First-principles data

Ca4PdGa3 [Pmm2, no. 25] by r²SCAN => states at the Fermi level per eV per atom of its element (Ca 3d) 0.33, states at the Fermi level per eV per atom of its element (Pd 4d) 0.15, states at the Fermi level per eV per atom of its element (Ga 4s) 0.028, states at the Fermi level per eV per atom of its element (Ga 4p) 0.66
YMgRh4Sb2 [R-3m, no. 166] by r²SCAN => states at the Fermi level per eV per atom of its element (Y 4d) 0.68, states at the Fermi level per eV per atom of its element (Rh 4d) 0.56, states at the Fermi level per eV per atom of its element (Sb 5s) 0.028, states at the Fermi level per eV per atom of its element (Sb 5p) 0.32
Ca2Pd6Sb [C2/m, no. 12] by r²SCAN => states at the Fermi level per eV per atom of its element (Ca 3d) 0.20, states at the Fermi level per eV per atom of its element (Pd 4d) 0.30, states at the Fermi level per eV per atom of its element (Sb 5s) 0.084, states at the Fermi level per eV per atom of its element (Sb 5p) 0.69
HfVSi [I4/mmm, no. 139] by r²SCAN => states at the Fermi level per eV per atom of its element (Hf 5d) 0.39, states at the Fermi level per eV per atom of its element (V 3d) 0.66, states at the Fermi level per eV per atom of its element (Si 3p) 0.12
ordered Mg0.8Zn0.2Pt [P4/mmm, no. 123] by r²SCAN => states at the Fermi level per eV per atom of its element (Pt 5d) 0.11, states at the Fermi level per eV per atom of its element (Zn 3d) 0.007
Sc2CuZn16 [R3m, no. 160] by r²SCAN => states at the Fermi level per eV per atom of its element (Sc 3d) 1.02, states at the Fermi level per eV per atom of its element (Cu 3d) 0.065, states at the Fermi level per eV per atom of its element (Zn 3d) 0.006
Ca2Au3Zn2 [C2/m] by r²SCAN => states at the Fermi level per eV per atom of its element (Ca 3d) 0.53, states at the Fermi level per eV per atom of its element (Au 5d) 0.056, states at the Fermi level per eV per atom of its element (Zn 3d) 0.007
Y3Cu3Ga [C2/m] by r²SCAN => states at the Fermi level per eV per atom of its element (Y 4d) 1.05, states at the Fermi level per eV per atom of its element (Cu 3d) 0.11, states at the Fermi level per eV per atom of its element (Ga 4s) 0.031, states at the Fermi level per eV per atom of its element (Ga 4p) 0.71
CrHfTe4 [P2/m, no. 10] by r2SCAN+rVV10 => states at the Fermi level per eV per atom of its element (Cr 3d) 0.27, states at the Fermi level per eV per atom of its element (Hf 5d) 0.18, states at the Fermi level per eV per atom of its element (Te 5s) 0.007, states at the Fermi level per eV per atom of its element (Te 5p) 0.40
La2Sc3Ge4 [P2_1/c, no. 14] by r²SCAN => states at the Fermi level per eV per atom of its element (La 5d) 0.72, states at the Fermi level per eV per atom of its element (La 4f) 0.083, states at the Fermi level per eV per atom of its element (Sc 3d) 0.82, states at the Fermi level per eV per atom of its element (Ge 4s) 0.016, states at the Fermi level per eV per atom of its element (Ge 4p) 0.27
Sr2Pt4AlGe3 [P-4m2, no. 115] by r²SCAN => states at the Fermi level per eV per atom of its element (Sr 4d) 0.46, states at the Fermi level per eV per atom of its element (Pt 5d) 0.36, states at the Fermi level per eV per atom of its element (Al 3p) 0.49, states at the Fermi level per eV per atom of its element (Ge 4s) 0.039, states at the Fermi level per eV per atom of its element (Ge 4p) 0.49
PdCu2Zn3 [P4/mmm, no. 123] by r²SCAN => states at the Fermi level per eV per atom of its element (Pd 4d) 0.26, states at the Fermi level per eV per atom of its element (Cu 3d) 0.072, states at the Fermi level per eV per atom of its element (Zn 3d) 0.007
BaLa2Co3O9 [P-3, no. 147] by r2SCAN+U => states at the Fermi level per eV per atom of its element (Ba 5d) 0.003, states at the Fermi level per eV per atom of its element (La 5d) 0.004, states at the Fermi level per eV per atom of its element (La 4f) 0.002, states at the Fermi level per eV per atom of its element (Co 3d) 0.13, states at the Fermi level per eV per atom of its element (O 2p) 0.087
Ti3Co4Ge2Si2 [Immm, no. 71] by r²SCAN => states at the Fermi level per eV per atom of its element (Ti 3d) 0.61, states at the Fermi level per eV per atom of its element (Co 3d) 0.58, states at the Fermi level per eV per atom of its element (Ge 4s) 0.006, states at the Fermi level per eV per atom of its element (Ge 4p) 0.12, states at the Fermi level per eV per atom of its element (Si 3p) 0.14
Ta2V3Mn [P6_3/mmc, no. 194] by r²SCAN => states at the Fermi level per eV per atom of its element (Ta 5d) 0.27, states at the Fermi level per eV per atom of its element (V 3d) 0.41, states at the Fermi level per eV per atom of its element (Mn 3d) 0.35
PtCu3 [I4/mmm] by r²SCAN => states at the Fermi level per eV per atom of its element (Pt 5d) 0.27, states at the Fermi level per eV per atom of its element (Cu 3d) 0.12
MgRh3C [Pm-3m] by r²SCAN => states at the Fermi level per eV per atom of its element (Rh 4d) 1.08, states at the Fermi level per eV per atom of its element (C 2p) 0.031
MoZn [P2_1/m, no. 11] by r²SCAN => states at the Fermi level per eV per atom of its element (Mo 4d) 0.62, states at the Fermi level per eV per atom of its element (Zn 3d) 0.017
Sc3RhGaAl2Sn2 [Amm2, no. 38] by r²SCAN => states at the Fermi level per eV per atom of its element (Sc 3d) 0.55, states at the Fermi level per eV per atom of its element (Rh 4d) 0.22, states at the Fermi level per eV per atom of its element (Ga 4s) 0.025, states at the Fermi level per eV per atom of its element (Ga 4p) 0.14, states at the Fermi level per eV per atom of its element (Al 3p) 0.13, states at the Fermi level per eV per atom of its element (Sn 5s) 0.009
tricobalt nitride [P6_322, no. 182] by r²SCAN => states at the Fermi level per eV per atom of its element (Co 3d) 0.51, states at the Fermi level per eV per atom of its element (N 2p) 0.095
Ag2InSe3 [Fdd2] by r2SCAN+rVV10 => states at the Fermi level per eV per atom of its element (Ag 4d) 0.33, states at the Fermi level per eV per atom of its element (In 5s) 0.010, states at the Fermi level per eV per atom of its element (In 5p) 0.039, states at the Fermi level per eV per atom of its element (Se 4p) 0.65
Ni2CoAl [F-43m, no. 216] by r²SCAN => states at the Fermi level per eV per atom of its element (Ni 3d) 1.02, states at the Fermi level per eV per atom of its element (Co 3d) 0.92, states at the Fermi level per eV per atom of its element (Al 3p) 0.30
WNi2Ru [P4/mmm, no. 123] by r²SCAN => states at the Fermi level per eV per atom of its element (W 5d) 1.06, states at the Fermi level per eV per atom of its element (Ni 3d) 0.52, states at the Fermi level per eV per atom of its element (Ru 4d) 0.25
TaIrB [Pmma, no. 51] by r²SCAN => states at the Fermi level per eV per atom of its element (Ta 5d) 0.52, states at the Fermi level per eV per atom of its element (Ir 5d) 0.31, states at the Fermi level per eV per atom of its element (B 2p) 0.11
Au6In2Sn [C2/m, no. 12] by r²SCAN => states at the Fermi level per eV per atom of its element (Au 5d) 0.075, states at the Fermi level per eV per atom of its element (In 5s) 0.11, states at the Fermi level per eV per atom of its element (In 5p) 0.37, states at the Fermi level per eV per atom of its element (Sn 5s) 0.11, states at the Fermi level per eV per atom of its element (Sn 5p) 0.35
HoAu4 [I4/m, no. 87] by r²SCAN => states at the Fermi level per eV per atom of its element (Ho 5d) 0.58, states at the Fermi level per eV per atom of its element (Au 5d) 0.052
YNi4In6 [I-42m] by r²SCAN => states at the Fermi level per eV per atom of its element (Y 4d) 0.33, states at the Fermi level per eV per atom of its element (Ni 3d) 0.40, states at the Fermi level per eV per atom of its element (In 5s) 0.018, states at the Fermi level per eV per atom of its element (In 5p) 0.16
Mn20Si12C [P2/m, no. 10] by r²SCAN => states at the Fermi level per eV per atom of its element (Mn 3d) 0.57, states at the Fermi level per eV per atom of its element (Si 3p) 0.13, states at the Fermi level per eV per atom of its element (C 2p) 0.19
WGa12Al6 [R-3, no. 148] by r²SCAN => states at the Fermi level per eV per atom of its element (W 5d) 0.60, states at the Fermi level per eV per atom of its element (Ga 4s) 0.077, states at the Fermi level per eV per atom of its element (Ga 4p) 0.26, states at the Fermi level per eV per atom of its element (Al 3p) 0.17
Ni6Sb2P [P-62m, no. 189] by r²SCAN => states at the Fermi level per eV per atom of its element (Ni 3d) 0.68, states at the Fermi level per eV per atom of its element (Sb 5s) 0.12, states at the Fermi level per eV per atom of its element (Sb 5p) 0.44, states at the Fermi level per eV per atom of its element (P 3p) 0.37
Ca2Ir3PdGa4 [P-4m2, no. 115] by r²SCAN => states at the Fermi level per eV per atom of its element (Ca 3d) 0.20, states at the Fermi level per eV per atom of its element (Ir 5d) 0.39, states at the Fermi level per eV per atom of its element (Pd 4d) 0.12, states at the Fermi level per eV per atom of its element (Ga 4s) 0.058, states at the Fermi level per eV per atom of its element (Ga 4p) 0.31
Pt6InSn [P4/mmm, no. 123] by r²SCAN => states at the Fermi level per eV per atom of its element (Pt 5d) 0.66, states at the Fermi level per eV per atom of its element (In 5s) 0.11, states at the Fermi level per eV per atom of its element (In 5p) 0.016, states at the Fermi level per eV per atom of its element (Sn 5s) 0.011, states at the Fermi level per eV per atom of its element (Sn 5p) 0.027